Computed values

Zr4S3Se2Te3 [P3m1], on the lattice of Mo4S3Se2Te3 by SCAN+rVV10 => density of states within about 0.4 eV of the Fermi level 0.559 states/eV per atom
Sn$_3$ScLu$_2$O$_6$ [#12] by DFT-r2SCAN => density of states within about 0.4 eV of the Fermi level 0.121 states/eV per atom, highest zone-centre vibration of the computed cell 577.4 cm⁻¹, energy of mixing from ScSnO2 and LuSnO2 in the R-3m structure 2.898 meV/atom
In$_2$ZnNi$_6$Sc$_3$ [#71] by AM05 => density of states within about 0.4 eV of the Fermi level 0.677 states/eV per atom
Cu$_5$Co [#12] by optB88-vdW => density of states within about 0.4 eV of the Fermi level 0.719 states/eV per atom, spin polarisation near the Fermi level -51.77 %, largest spin moment on one atom 1.337 μB